- IrAl (Pm-3m, cubic), randomly distributed substitutional Al on Ir sites, 2.8 per 100 lattice sites, or 6% of the Ir sites: PBEsol shortest Ir–Ir distance 2.96 Å, d_min(Ir–Al) 2.53 Å, shortest Al–Al distance 2.61 Å
- Al3Ir (P63/mmc, hexagonal), randomly distributed Al vacancies, 6.2 per 100 lattice sites, or 8% of the Al sites: PBEsol (remark: the perfect host distorts too) shortest Ir–Ir distance 3.68 Å, d_min(Ir–Al) 2.34 Å, shortest Al–Al distance 2.58 Å
- IrSi (Pnma, orthorhombic), randomly distributed substitutional Si on Ir sites, 12.0 per 100 lattice sites, or 24% of the Ir sites: PBEsol (remark: a cell changed shape, which a film might not allow) shortest Ir–Ir distance 2.70 Å, d_min(Ir–Si) 2.29 Å, shortest Si–Si distance 2.28 Å